| Formula | Symmetry | System | Method | Result |
|---|---|---|---|---|
| Ba$_{8}$Sr$_{23}$RuO$_{32}$ | Pmmm | - | r²SCAN | bulk modulus 85 GPa |
| NaTl$_{3}$Se$_{4}$ | P2/c | (121) facet | r2SCAN+rVV10 | surface energy 0.33 J/m2 |